Calculations on the (100) surface of LaSnO (P4/nmm) (10.1 Å film) with MACE-MPA-0 (machine-learned potential) yield a surface energy of 0.68 J/m2.
Calculations on the (100) surface of GdRuSi (P4/nmm) (8.3 Å film) with r2SCAN meta-GGA (remark: doubtful: it includes the strain energy of another functional's geometry) yield a surface energy of 1.70 J/m2.